Computed values

When CaAl$_3$NOF$_{12}$ in R3m, #160 is calculated with BSE on r2SCAN, the O K-edge XLD is 15.01 Mb and the BSE depth of the lowest-energy O K-edge XAS peak below the CBM is 8.4 eV.

We ran BSE on r2SCAN on MgAl$_3$NOF$_{12}$ in P1, #1 and found that its O K-edge XLD is 14.65 Mb and its BSE depth of the lowest-energy O K-edge XAS peak below the CBM is 7.5 eV.

We ran BSE on r2SCAN on Li4Ca(O2)3 in P-6c2 and found that its O K-edge XLD is 16.15 Mb and its BSE depth of the lowest-energy O K-edge XAS peak below the CBM is 4.6 eV.

We ran BSE on r2SCAN on Li3(O2)F in P63/mmc and found that its O K-edge XLD is 17.10 Mb and its BSE depth of the lowest-energy O K-edge XAS peak below the CBM is 6.6 eV.

When Rb$_2$WOF$_6$ in Cm, #8 is calculated with BSE on r2SCAN, the O K-edge XLD is 7.60 Mb and the BSE depth of the lowest-energy O K-edge XAS peak below the CBM is 5.7 eV.

We ran BSE on r2SCAN on OF$_2$ in Imm2, #44 and found that its O K-edge XLD is 24.07 Mb and its BSE depth of the lowest-energy O K-edge XAS peak below the CBM is 8.4 eV.

We ran BSE on r2SCAN on SbNOF6 in P1 and found that its O K-edge XLD is 15.46 Mb and its BSE depth of the lowest-energy O K-edge XAS peak below the CBM is 7.9 eV.

When LiAl$_3$N$_2$O$_2$F$_{12}$ in R-3m, #166 is calculated with BSE on r2SCAN, the O K-edge XLD is 14.18 Mb and the BSE depth of the lowest-energy O K-edge XAS peak below the CBM is 7.3 eV.

We ran BSE on r2SCAN on TaOBr$_3$ in C2/m, #12 and found that its O K-edge XLD is 4.33 Mb and its BSE depth of the lowest-energy O K-edge XAS peak below the CBM is 0.7 eV.

We ran BSE on r2SCAN on (NO)(BF4) in Pnma and found that its O K-edge XLD is 11.92 Mb and its BSE depth of the lowest-energy O K-edge XAS peak below the CBM is 8.2 eV.

When α-WO$_3$ in P4/nmm, #129 is calculated with BSE on r2SCAN, the O K-edge XLD is 1.04 Mb and the BSE depth of the lowest-energy O K-edge XAS peak below the CBM is -1.3 eV.